First-principles data

formula & case & theory & remark & common logarithm of the forward reaction rate coefficient (per second, from the adsorbed state) at 400 °C \\
\hline
amorphous HfO$_{2}$ surface with an OH density of 6.7 nm⁻² & reaction MoO2Cl2 → MoO2Cl* + Cl* at a full inhibitor layer of acetylacetone (enol) (bound by Hacac + OH* → C5H7O2* + H2O; 3.3 per nm²), less one molecule per cell,, surface cell area 1.19 nm², p = 10 Pa & transition-state theory on r2SCAN+rVV10 & not checked against measurements; from a constrained structure, not a true saddle; one patch of a glass that a learned potential made; the inhibitors move aside, over an unknown barrier; the top may be a constrained point on the way into the layer; the top of the way in, as none of the reaction's own was located; with estimated vibrations & 5.4 \\